r²SCAN gives an O atom (bonded to 3 In and 1 Zn; 2.76 Å from the defect) at interstitial H (charge -1; as H on metal; nearest metals Zn at 1.7 Å, In at 1.9 Å, Zn at 2.7 Å, In at 2.9 Å and Ga at 3.3 Å) in InGaZnO₄ with an amorphous structure (remark: not checked against measurements; a learned potential made the glass; usually not the lowest form at this charge; includes a lasting rearrangement of the glass; without the cell's charged background, about 0.2 eV higher per unit of positive charge; with the core hole its sign may differ) an O 1s BE shift (initial state only) vs. mean O BE of the defect-free film of -0.06 eV and an initial-state oxygen 1s core-electron binding energy minus that of the same atom without the defect of -0.24 eV.
r²SCAN gives an O atom (bonded to 1 In and 2 Ga; 2.33 Å from the defect) at an O vacancy holding one H (charge -1; as H on metal; the missing O was bonded to 3 In and 1 Ga; nearest metals In at 1.8 Å, In at 2.4 Å, Ga at 2.6 Å, In at 3.5 Å and In at 3.6 Å) in amorphous phase of In-Ga-Zn-O with 2:1:1 cation stoichiometry (remark: not checked against measurements; a learned potential made the glass; it may ionize in a larger cell; metals trap two of the electrons, and in HSE06 such forms are almost never as stable as charge +1; includes a lasting rearrangement of the glass; without the cell's charged background, about 0.2 eV higher per unit of positive charge; with the core hole its sign may differ) an O 1s BE shift (initial state only) vs. mean O BE of the defect-free film of -0.15 eV and an initial-state oxygen 1s core-electron binding energy minus that of the same atom without the defect of -0.30 eV.
r²SCAN predicts that an O atom (bonded to 1 Ga and 3 Zn; 3.54 Å from the defect) at an O vacancy holding one H (charge -1; as H on metal; the missing O was bonded to 1 Ga and 2 Zn; nearest metals Zn at 1.8 Å, Zn at 2.1 Å, Zn at 2.7 Å, Zn at 2.7 Å and Ga at 2.9 Å) in amorphous Ga-Zn mixed oxide with a molar Ga-to-Zn ratio of 1:5 (remark: not checked against measurements; a learned potential made the glass; metals trap two of the electrons, and in HSE06 such forms are almost never as stable as charge +1; without the cell's charged background, about 0.2 eV higher per unit of positive charge; with the core hole its sign may differ) has an O 1s BE shift (initial state only) vs. mean O BE of the defect-free film of 0.42 eV and an initial-state oxygen 1s core-electron binding energy minus that of the same atom without the defect of 0.04 eV.
r²SCAN gives an O atom (bonded to 2 In and 1 Zn; 3.84 Å from the defect) at interstitial H (charge -1; as H on metal; nearest metals Zn at 1.8 Å, In at 1.8 Å, Ga at 2.3 Å, Zn at 2.6 Å and In at 3.5 Å) in amorphous phase of In-Ga-Zn-O with 3:1:2 cation stoichiometry (remark: not checked against measurements; a learned potential made the glass; usually not the lowest form at this charge; without the cell's charged background, about 0.2 eV higher per unit of positive charge; with the core hole its sign may differ) an O 1s BE shift (initial state only) vs. mean O BE of the defect-free film of -0.82 eV and an initial-state oxygen 1s core-electron binding energy minus that of the same atom without the defect of 0.11 eV.